HSE06 predicts that the zirconium-zirconium pair (Zr_{Al}–Zr_{Al}) in aluminum nitride (AlN) (charge +1, spin 1/2, about Cs symmetry, nucleus: Al with 4 N at 1.88 to 1.89 Å, 5.33 Å from the atom with the most spin) (remark: the isotropic part lacks core polarization) has a smallest-magnitude principal value of the ²⁷Al hyperfine tensor of 10.8 MHz, an aluminum-27 A-tensor principal value ranked second by magnitude of 10.9 MHz and a principal ²⁷Al hyperfine coupling of largest magnitude of 12.7 MHz.

HSE06 gives the zinc-carbon pair (Zn_{Al}–C_{O}) in corundum (alumina) (charge +2, spin 1/2, about C1 symmetry, nucleus: Al with 5 O at 1.84 to 1.99 Å and 1 C at 2.18 Å, 2.18 Å from the atom with the most spin) (remark: the isotropic part lacks core polarization) a smallest-magnitude principal value of the ²⁷Al hyperfine tensor of 11.5 MHz, an aluminum-27 A-tensor principal value ranked second by magnitude of 11.8 MHz and a principal ²⁷Al hyperfine coupling of largest magnitude of 29.2 MHz.